{"formula": "P63/mmc Mg(0001) on P4/mmm MnPt(101)", "xc": "r²SCAN+rVV10", "work per unit area to separate the interface into two free surfaces [J m⁻²]": 2.45, "shortest distance across the interface [Å]": 2.57, "contact potential difference Φ(Mg) − Φ(MnPt) [eV]": -1.12}
{"formula": "VN (100) grown on tetragonal PbTiO₃ (100)", "xc": "r²SCAN+rVV10", "shortest distance across the interface [Å]": 2.03, "interface dipole Δ [eV]": 0.11}
{"formula": "Ti₂AlC (0001) grown on TlCl (110)", "xc": "r²SCAN+rVV10", "shortest distance across the interface [Å]": 2.47, "interface dipole Δ [eV]": 0.72}
{"formula": "V2H on Si(001)", "xc": "r2SCAN", "interfacial energy per unit area (γ_int) [J m⁻²]": 0.58}
{"formula": "Cu₃Al (001) contact to LiB₃O₅ (210)", "xc": "r²SCAN+rVV10 with HSE06 band edges", "remark": "this method failed a lab check: a barrier's change between two metals on one substrate", "E_c − E_F at the interface [eV]": 2.89, "E_F − E_v at the interface [eV]": 5.52}
{"formula": "LaZn/Ge (001) interface", "xc": "r²SCAN with HSE06 band edges", "remark": "this method failed its lab check", "E_c − E_F at the interface [eV]": 0.20, "E_F − E_v at the interface [eV]": 0.45}
{"formula": "HgI₂/Sb₂Te₂Se van der Waals heterostructure", "xc": "r²SCAN+rVV10 with HSE06 band edges", "conduction band offset (HgI₂ relative to Sb₂Te₂Se) [eV]": 0.603}
{"formula": "amorphous ZrO₂ with a La₃Cd overlayer", "xc": "r2SCAN", "remark": "a learned potential made the glass", "electrode work function (WF) after interface cleavage [eV]": 2.751}
{"formula": "amorphous Mg0.6Ga0.4O1.2 on monolayer WSe2", "xc": "r²SCAN with hybrid band edges", "remark": "a learned potential made the glass; this method failed its lab check", "electron tunneling barrier [eV]": 1.12, "hole tunneling barrier [eV]": 2.432}
{"formula": "CaF₂ (110) grown on BaB₂Se₆ (001)", "xc": "r²SCAN+rVV10", "work per unit area to separate the interface into two free surfaces [J m⁻²]": 0.30, "shortest distance across the interface [Å]": 2.77, "interface dipole Δ [eV]": -2.41}
{"formula": "Co₂B (101) grown on MoC (10-10)", "xc": "r²SCAN+rVV10", "work per unit area to separate the interface into two free surfaces [J m⁻²]": 4.80, "shortest distance across the interface [Å]": 1.62, "contact potential difference Φ(Co₂B) − Φ(MoC) [eV]": -0.85}
{"formula": "amorphous ZrO₂ with a crystalline Hf₃TiN₄ overlayer", "xc": "r2SCAN", "remark": "a learned potential made the glass; this method failed its lab check", "WF_eff [eV]": 3.491}
{"formula": "TaN-terminated Ta₂N (−12−11) (ε-Fe2N structure) covered by TiN (001)", "xc": "r²SCAN+rVV10", "reversible work per unit area to separate the interface into two free surfaces [J m⁻²]": 3.26, "adhesion energy W_ad (capped at twice the metal's surface energy) [J m⁻²]": 3.26, "Young–Dupré contact angle [deg]": 34, "interface spacing [Å]": 2.07}
{"formula": "AuCu/AlGaN₂ (0001) interface", "xc": "r²SCAN with HSE06 band edges", "remark": "this method failed its lab check", "E_c − E_F at the interface [eV]": 1.69, "E_F − E_v at the interface [eV]": 2.50}
{"formula": "Si (100) grown on FeSi (100)", "xc": "r²SCAN+rVV10", "work per unit area to separate the interface into two free surfaces [J m⁻²]": 3.12, "shortest distance across the interface [Å]": 2.21, "interface dipole Δ [eV]": 0.19}
{"formula": "amorphous Mg₀.₉Zr₀.₁O₁.₁ in contact with 4H-SiC", "xc": "r2SCAN", "remark": "a learned potential made the glass", "density ρ of the insulating film [g/cm³]": 3.234, "high-frequency dielectric constant of the insulator": 3.061}
{"formula": "amorphous Sn₀.₈Hf₀.₂O₂ in contact with 4H-SiC", "xc": "r2SCAN", "remark": "a learned potential made the glass", "density ρ of the insulating film [g/cm³]": 6.686, "high-frequency dielectric constant of the insulator": 3.989}
{"formula": "I4/mmm Pt2Si(100) on F-43m InAs(100)", "xc": "r²SCAN+rVV10", "shortest distance across the interface [Å]": 2.36, "interface dipole Δ [eV]": 0.57}
{"formula": "amorphous Si0.6B0.4O1.8 on GaN", "xc": "dielectric-dependent PBE0", "remark": "a learned potential made the glass", "calculated band gap of the dielectric [eV]": 10.394}
{"formula": "Ba₃TiS₅ (001) grown on SrHfO₃ (010)", "xc": "r²SCAN+rVV10", "work per unit area to separate the interface into two free surfaces [J m⁻²]": 0.95, "shortest distance across the interface [Å]": 2.43, "interface dipole Δ [eV]": 1.61}
{"formula": "film of Te (10-10) on KSnAs (10-10)", "xc": "r²SCAN+rVV10 with HSE06 band edges", "valence band offset (Te relative to KSnAs) [eV]": -0.39, "conduction band offset (Te relative to KSnAs) [eV]": -0.84}
{"formula": "VN (100) grown on Al₅C₃N (0001)", "xc": "r²SCAN+rVV10", "remark": "this method failed a lab check: work of separation", "work per unit area to separate the interface into two free surfaces [J m⁻²]": 1.40}
{"formula": "Sr(111) on ZrO2(101) (tetragonal zirconia structure)", "xc": "r²SCAN+rVV10 with HSE06 band edges", "E_c − E_F at the interface [eV]": 0.51}
{"formula": "LiTaO₃ (11−20) (lithium niobate structure) covered by Au (111)", "xc": "r²SCAN+rVV10", "interface spacing [Å]": 2.24}